[DFT-PBEsol] 5-atom Ti cluster on bare TiN(111), ending in Ti, lowest-energy 3D or upright configuration (remark: includes a change of the slab's own moment; the slab's magnetism may be an artefact): shortest Ti-Ti distance within the cluster = 2.31 Å, shortest distance to a surface Ti atom = 2.37 Å, net Bader charge on the cluster = -0.39 e, net Hirshfeld spin moment on the cluster = 0.0 μB, adhesion energy against the free cluster frozen in this shape (positive if bound) = 13.15 eV
[DFT (r2SCAN)] low-density a-InGaZnO4 model with ρ = 5.53 g·cm⁻³, O atom (bonded to 1 In and 3 Zn; 3.23 Å from the defect) at interstitial H (charge -1; as H on metal; nearest metals Zn at 1.7 Å, Zn at 1.7 Å, Ga at 3.3 Å, Zn at 3.5 Å and In at 3.7 Å) (remark: such values missed their lab check; a learned potential made the glass; usually not the lowest form at this charge): quadrupole coupling C_Q of ¹⁷O = 2.37 MHz, field-gradient asymmetry η = 0.15
[DFT (r2SCAN)] Ru [P63/mmc], Si migration by the vacancy mechanism, on Ru's site, paired with a vacancy of Ru: Bader charge of Si (at the transition state) = 0.63 e, magnetic moment of Si (at the transition state) = 0.0 μB, relaxation volume (at the transition state) = -3.2 Å³, shortest Si-Ru distance (at the transition state) = 2.32 Å
[LAK on r2SCAN geometries] amorphous ternary oxide containing indium and zinc in a mole ratio of 1 to 3, Zn atom (bonded to 3 O at 1.87 to 1.91 Å), defect-free, melt-quenched sample 3 (remark: such values missed their lab check; a learned potential made the glass): quadrupole coupling C_Q of ⁶⁷Zn = 52.0 MHz
[transition-state theory on rev-vdW-DF2//r2SCAN+rVV10] amorphous MoO3 with 4.1 OH/nm² (model of the native oxide on Mo), Hf(NO3)4 adsorbed, in-plane cell area 1.46 nm², pressure of the gas 10 Pa (remark: not checked against measurements; one patch of a glass that a learned potential made): log10 of the equilibrium fractional coverage by the intact molecule, ignoring reactions (250 °C) = -7.3
[scalar-relativistic Hartree-Fock] manganese–cadmium neutral-atom pair in isolation, lowest electronic state found, relative to the separated-atom limit (remark: not checked against measurements): interaction energy (0.3 Å apart) = 7760.7 eV, interaction energy (0.35 Å apart) = 5221.9 eV, interaction energy (0.4 Å apart) = 3642.1 eV, interaction energy (0.45 Å apart) = 2625.0 eV, interaction energy (0.5 Å apart) = 1942.2 eV, interaction energy (0.6 Å apart) = 1047.6 eV
[DFT-PBEsol] (100) twin interface in monoclinic ZrO2 (remark: not checked against measurements): work of separation = 3.15 J/m²
[B2GP-PLYP-D3(BJ)//ωB97X-D3(BJ)] gas-phase dissociative electron attachment e⁻ + InMeF2 → InF2⁻ + CH3 (remark: not checked against measurements): thermochemical threshold energy at 0 K = -0.54 eV
[HSE06-D3(BJ)//r2SCAN+rVV10] amorphous SiO2 film surface with an areal OH density of 4.1/nm², reaction [C11H19O2]* + Hf(NMe2)4 → NMe2* + [C11H19O2]Hf(NMe2)3 (Hf(NMe2)4 = tetrakis(dimethylamido)hafnium) at a full inhibitor layer of 2,2,6,6-tetramethyl-3,5-heptanedione (enol) (bound by Hthd + OH* → C11H19O2* + H2O; 1.4 per nm²), surface cell area 1.45 nm² (remark: not checked against measurements; one patch of a glass that a learned potential made; the reference layer relaxed to a lower form; the slab has a lower form): reaction energy (from the separated reactants to the adsorbed products) = -1.13 eV, reaction energy (from the separated reactants to the separated products) = -0.70 eV
[PBEsol ΔSCF on HSE06 geometries] bilayer of a-Al2O3 on top of a-InGaZn4O7, Al atom (bonded to 4 O at 1.70 to 1.79 Å; 5.5 Å into the amorphous Al2O3 from the interface) in a stack (remark: atoms' shifts narrowly missed their lab check; one small model of the interface; the frozen core made Al's shifts 12% off in test molecules): core-level Al 2p binding-energy shift (relative to the mean line inside the amorphous Al2O3) = -0.36 eV, initial-state part of the Al 2p shift (relative to the mean line inside the amorphous Al2O3) = -0.38 eV, final-state (screening) part of the Al 2p shift (relative to the mean line inside the amorphous Al2O3) = 0.02 eV
[r2SCAN+rVV10 on rev-vdW-DF2 geometries] bare W(110) surface, ordered monolayer of the alcohol C12H26O (R-OH → RO* + ½ H2, R = dodecyl), molecular coverage 3.54 nm⁻², 1 per periodic cell (remark: this kind of calculation missed its lab check; such changes were mostly too negative): change in work function on coating = -2.23 eV
[B2GP-PLYP-D3(BJ)//ωB97X-D3(BJ)] dissociative electron ionisation of an isolated AlH2(PH3) molecule into AlH2⁺, neutral PH3 and 2 outgoing electrons (remark: not checked against measurements): thermochemical threshold energy at 0 K = 7.63 eV
[ωB97M-V//ωB97X-D3(BJ)] gas-phase cleavage of the parent ion NbF2Cl2⁺ into the fragment ion NbF2Cl⁺ and atomic Cl (remark: not checked against measurements): dissociation energy at 0 K = 4.29 eV
[RPBE] the Σ5 (210)[001] symmetric tilt grain boundary in CsCl-type IrAl (remark: not checked against measurements): work of separation = 2.88 J/m²
[r2SCAN+rVV10] HfSiO4 in the amorphous state, one triplet O2 molecule (remark: not checked against measurements; a learned potential made the glass; the search can miss sites where the gas takes an electron or reacts; in some cells the energy may include a settling of the glass): barrier to permeation (highest point of the easiest path through the glass, relative to the free gas, median over 5 cells) = 1.29 eV, barrier to permeation with zero-point energy (highest point of the easiest path through the glass, relative to the free gas, median over 5 cells) = 1.35 eV, barrier to diffusion (highest point of the easiest path through the glass, relative to the lowest site, median over 5 cells) = 1.49 eV, barrier to diffusion with zero-point energy (highest point of the easiest path through the glass, relative to the lowest site, median over 5 cells) = 1.51 eV
[one-shot HSE06 on r2SCAN+rVV10 orbitals and geometries] isolated slab with 5 metal-atom layers built from bulk P21/c Hf0.5Zr0.5O2 in the (101) orientation, clean surfaces, Hf and Zr occupying alternate lattice planes (remark: not checked against measurements; the k-mesh can miss a band edge): ionisation energy (face with the higher vacuum level) = 8.06 eV, ionisation energy (face with the lower vacuum level) = 7.36 eV, electron affinity (face with the higher vacuum level) = 2.42 eV, electron affinity (face with the lower vacuum level) = 1.72 eV, calculated band gap (counting any surface states) = 5.64 eV